Computed values

crystal; space group; functional; remark; formation energy [eV per atom]
Nb₂HfC₃; No. 71; PET-MAD-S 1.6 (machine-learned potential); -; -0.85
ZrTa2GaC2; P63mc; r²SCAN-L; doubtful: it includes the strain energy of another functional's geometry; -0.71